Simulation summary

amorphous In-Ga-Zn-O (In:Ga:Zn = 1:1:2), O atom (bonded to 1 In and 3 Zn; 2.73 Å from the defect) at an O vacancy holding one H (charge -1; as H on metal; the missing O was bonded to 1 Ga and 2 Zn; nearest metals Zn at 1.6 Å, Ga at 1.7 Å, Zn at 2.1 Å, Zn at 3.2 Å and Ga at 3.3 Å) / HSE06 on r2SCAN geometries (remark: such values missed their lab check; a learned potential made the glass; it may ionize in a larger cell; metals trap two of the electrons, and in HSE06 such forms are almost never as stable as charge +1) / ¹⁷O quadrupolar coupling constant C_Q 3.71 MHz
amorphous In-Ga-Zn-O (In:Ga:Zn = 3:2:1), In atom (bonded to 6 O at 2.02 to 2.60 Å), pristine, quenched model 8 / LAK on r2SCAN geometries (remark: such values missed their lab check, which had only other elements; a learned potential made the glass) / C_Q(¹¹⁵In) 311 MHz